DFT results

RPBE run on Ni substituting for W at the Σ7 (321)[-111] symmetric tilt grain boundary in bcc W, 60-site bicrystal (narrowest width 5.5 Å, GBs 13 Å apart) with one Ni per 0.38 nm² of GB, stretched normal to the GB plane at 0 K with the lateral cell vectors frozen (remark: not checked against measurements; too small to tell from the scatter between runs) finished: change in the ideal tensile strength from the clean boundary's = 1.1 %
r2SCAN (VASP) run on hexagonal silicon carbide (P6_3mc), Bi occupying the Si lattice site at a (4,4)-type quadruple Shockley fault lying in the (0001) plane, 4H stacking, Zhdanov indices ordered towards the Si face, total charge +1 e finished: Bader charge of Bi (on the site nearest the fault plane) = 1.3 e, shortest Bi-C distance (on the site nearest the fault plane) = 2.139 Å, displacement of Bi off its site (on the site nearest the fault plane) = 0.00 Å, Bader charge of Bi (far from the fault) = 1.3 e, shortest Bi-C distance (far from the fault) = 2.139 Å, displacement of Bi off its site (far from the fault) = 0.00 Å
DFT-r2SCAN run on melt-quenched amorphous InGaZnO4 (quench rate 3 K/ps), Ga atom (bonded to 4 O; 2.96 Å from the defect) at an O vacancy (charge +2; the missing O was bonded to 2 In and 2 Ga; nearest metals Ga at 2.0 Å, Ga at 2.3 Å, In at 2.5 Å, In at 2.5 Å and Ga at 3.0 Å) (remark: such values missed their lab check; a learned potential made the glass) finished: quadrupole coupling C_Q of ⁷¹Ga = 15.6 MHz, field-gradient asymmetry η = 0.10
DFT-r2SCAN run on a-In–Ga–Zn–O with cation ratio In:Ga:Zn = 3:1:2, Ga atom (bonded to 4 O; 3.64 Å from the defect) at an O vacancy (charge +2; the missing O was bonded to 2 In and 1 Zn; nearest metals Zn at 2.0 Å, In at 2.3 Å, In at 2.6 Å, Ga at 3.2 Å and Zn at 3.3 Å) (remark: such values missed their lab check; a learned potential made the glass) finished: quadrupole coupling C_Q of ⁷¹Ga = -12.4 MHz, field-gradient asymmetry η = 0.89